{"formula": "Ba2BiTaO6", "sg": "P4/mmm", "xc": "AM05", "near-Fermi-level density of states (DOS, window half-width ≈ 0.2 eV) [states/eV per atom]": 0.093}
{"formula": "Fe2CoNi", "sg": "Cm", "case": "at 5 GPa", "xc": "PBE", "near-Fermi-level density of states (DOS, window half-width ≈ 0.2 eV) [states/eV per atom]": 0.900, "mean magnitude of the group velocity on the Fermi surface [10⁵ m/s]": 2.637, "DOS spin polarization near E_F [%]": -58.53, "largest local magnetic moment (spin contribution) [μ_B]": 2.549}
{"formula": "Mn2Sb (dimanganese antimonide)", "sg": "P-62m", "xc": "PBEsol", "near-Fermi-level density of states (DOS, window half-width ≈ 0.2 eV) [states/eV per atom]": 1.018, "DOS spin polarization near E_F [%]": -63.03, "largest local magnetic moment (spin contribution) [μ_B]": 3.088, "experiment": "Mn2Sb (P4/nmm): ordered moment 2.1 μB (for Mn, site I, neutron diffraction)"}
{"formula": "Nb3WMo3", "sg": "R3m", "case": "+2% biaxial strain in the (0001) plane", "xc": "LDA", "near-Fermi-level density of states (DOS, window half-width ≈ 0.2 eV) [states/eV per atom]": 0.818}
{"formula": "CaRuO2Se", "sg": "P4/mmm", "xc": "PBE", "near-Fermi-level density of states (DOS, window half-width ≈ 0.2 eV) [states/eV per atom]": 0.570}
{"formula": "MgAuF3", "sg": "Pm-3m", "case": "on the lattice of MgHgF3", "xc": "LDA (VWN)", "near-Fermi-level density of states (DOS, window half-width ≈ 0.2 eV) [states/eV per atom]": 0.805}
{"formula": "Ru2IrAg", "sg": "C2/m", "xc": "PBE", "near-Fermi-level density of states (DOS, window half-width ≈ 0.2 eV) [states/eV per atom]": 1.335, "mean magnitude of the group velocity on the Fermi surface [10⁵ m/s]": 2.997}
{"formula": "delafossite PdCoO2", "sg": "R-3m", "xc": "PBEsol", "remark": "doubtful", "near-Fermi-level density of states (DOS, window half-width ≈ 0.2 eV) [states/eV per atom]": 0.188}
{"formula": "VMo2N3", "sg": "P-6m2", "xc": "PBEsol", "near-Fermi-level density of states (DOS, window half-width ≈ 0.2 eV) [states/eV per atom]": 0.491}
{"formula": "LaB6 (lanthanum hexaboride)", "sg": "Pm-3m", "case": "on the lattice of YB6", "xc": "r2SCAN", "near-Fermi-level density of states (DOS, window half-width ≈ 0.2 eV) [states/eV per atom]": 0.115, "VRH shear modulus G [GPa]": 153.3, "polycrystalline Young's modulus (Hill) [GPa]": 370.9, "single-crystal elastic constant C11 [GPa]": 556.1, "single-crystal elastic constant C12 [GPa]": 40.92, "single-crystal elastic constant C44 [GPa]": 106.9, "experiment": "unstrained LaB6 (Pm-3m): Young's modulus 479 GPa (298 K), C11 474 GPa (single crystal, 200 K, ultrasonic), C12 18.2 GPa (single crystal, 300 K, sound velocity), C44 84 GPa (single crystal, 200 K, ultrasonic)"}
{"formula": "HfWS5", "sg": "I4mm", "xc": "LDA", "near-Fermi-level density of states (DOS, window half-width ≈ 0.2 eV) [states/eV per atom]": 0.496}
{"formula": "PdCuAl2", "sg": "P-3m1", "case": "on the lattice of AuCuAl2", "xc": "AM05", "near-Fermi-level density of states (DOS, window half-width ≈ 0.2 eV) [states/eV per atom]": 0.472, "mean magnitude of the group velocity on the Fermi surface [10⁵ m/s]": 8.107}
{"formula": "NiPdGe2", "sg": "Pmn2_1", "case": "-3% biaxial strain in the (001) plane", "xc": "PBEsol", "near-Fermi-level density of states (DOS, window half-width ≈ 0.2 eV) [states/eV per atom]": 0.334, "E_strained − E_unstrained [meV/atom]": 18.72, "average in-plane stress (tensile positive) [GPa]": -6.797}
{"formula": "Ca2CuO2Cl2 (calcium copper oxychloride)", "sg": "I4/mmm", "case": "-1% biaxial strain in the (001) plane", "xc": "LDA", "near-Fermi-level density of states (DOS, window half-width ≈ 0.2 eV) [states/eV per atom]": 0.110, "E_strained − E_unstrained [meV/atom]": 2.547}
{"formula": "rock-salt zirconium nitride", "case": "+3% biaxial strain in the (001) plane, other dimensions held", "xc": "RPBE", "near-Fermi-level density of states (DOS, window half-width ≈ 0.2 eV) [states/eV per atom]": 0.370, "mean magnitude of the group velocity on the Fermi surface [10⁵ m/s]": 9.242, "E_strained − E_unstrained [meV/atom]": 37.68, "average in-plane stress (tensile positive) [GPa]": 14.89}
{"formula": "rock-salt silicon carbide", "xc": "r2SCAN+rVV10", "near-Fermi-level density of states (DOS, window half-width ≈ 0.2 eV) [states/eV per atom]": 0.128}
{"formula": "MnCoS2", "sg": "R-3m", "xc": "TPSS", "near-Fermi-level density of states (DOS, window half-width ≈ 0.2 eV) [states/eV per atom]": 0.561, "mean magnitude of the group velocity on the Fermi surface [10⁵ m/s]": 4.220, "DOS spin polarization near E_F [%]": -4.58, "largest local magnetic moment (spin contribution) [μ_B]": 3.936}
{"formula": "RhCo3", "sg": "Pm-3m", "xc": "revPBE", "near-Fermi-level density of states (DOS, window half-width ≈ 0.2 eV) [states/eV per atom]": 1.316, "mean magnitude of the group velocity on the Fermi surface [10⁵ m/s]": 2.840, "DOS spin polarization near E_F [%]": -56.63, "largest local magnetic moment (spin contribution) [μ_B]": 1.805}
{"formula": "PbCNi3", "sg": "Pm-3m", "xc": "PBE", "near-Fermi-level density of states (DOS, window half-width ≈ 0.2 eV) [states/eV per atom]": 0.763, "VRH shear modulus G [GPa]": 39.38, "polycrystalline Young's modulus (Hill) [GPa]": 109.2, "single-crystal elastic constant C11 [GPa]": 246.8, "single-crystal elastic constant C12 [GPa]": 118.2, "single-crystal elastic constant C44 [GPa]": 28.03}
{"formula": "Cu3Au-type ZnPt3", "xc": "r2SCAN", "near-Fermi-level density of states (DOS, window half-width ≈ 0.2 eV) [states/eV per atom]": 0.815, "mean magnitude of the group velocity on the Fermi surface [10⁵ m/s]": 4.709}
{"formula": "Sn2GeC", "sg": "P-4m2", "case": "+2% biaxial strain in the (001) plane, other dimensions held", "xc": "revPBE", "near-Fermi-level density of states (DOS, window half-width ≈ 0.2 eV) [states/eV per atom]": 0.120}
{"formula": "ordered Zr0.5Ti0.5N", "sg": "R-3m", "case": "-0.8% biaxial strain in the (0001) plane", "xc": "PBE", "near-Fermi-level density of states (DOS, window half-width ≈ 0.2 eV) [states/eV per atom]": 0.376, "E_strained − E_unstrained [meV/atom]": 2.119, "average in-plane stress (tensile positive) [GPa]": -3.672}
{"formula": "InTe2", "sg": "P-3m1", "case": "+2% biaxial strain in the (001) plane, other dimensions held", "xc": "r2SCAN", "near-Fermi-level density of states (DOS, window half-width ≈ 0.2 eV) [states/eV per atom]": 0.578}
{"formula": "NiRu", "sg": "P4/mmm", "case": "on the lattice of NiFe", "xc": "PBEsol", "near-Fermi-level density of states (DOS, window half-width ≈ 0.2 eV) [states/eV per atom]": 1.107, "mean magnitude of the group velocity on the Fermi surface [10⁵ m/s]": 4.390, "largest local magnetic moment (spin contribution) [μ_B]": 0.000}